orthorhombic Ca6SnSiO2 (#51); SevenNet-l3i5+D3(BJ) (machine-learned potential); shear modulus (Hill average) 39.70 GPa; Young's modulus (Hill average) 100.7 GPa; highest zone-centre vibration of the computed cell 361.6 cm⁻¹; Poisson's ratio (Hill average) 0.268; longitudinal speed of sound in a polycrystal 6.166 km/s; transverse speed of sound in a polycrystal 3.471 km/s
triclinic SbGaTe3 (#2), neutral missing Te atom (VTe) (site 1 of 3), 30-atom cell, from the pure elements; vdW-DF3-opt2 (remark: doubtful: it includes the strain energy of another functional's geometry); formation energy 1.3 eV
monoclinic BaSr2TeS2 (#9); DFT (PBEsol); formation energy -2.0 eV per atom
monoclinic Au7AgIn2Sb2 (#12), Ge substituting for Sb (GeSb), 1 in 4; r2SCAN meta-GGA; lattice constant a 5.627 Å; lattice constant b 5.626 Å; lattice constant c 17.01 Å; mean distance from the doped site to its 5 nearest neighbours 2.787 Å; change in volume per atom -0.671 %
(010) monoclinic Pb3SnSe2Te2 surface (#8), 8.8 Å film; DFT (PBEsol); surface energy 0.3 J/m²
(110) orthorhombic TiMoAl4 surface (#74), 8.2 Å film; r2SCAN meta-GGA; work function 4.3 eV
(100) tetragonal Ti2In5 surface (#127), 9.9 Å film; HSE06 hybrid DFT; work function 3.9 eV
SrMg2PtIn (I4mm); TM; density of states within about 0.4 eV of the Fermi level 0.533 states/eV per atom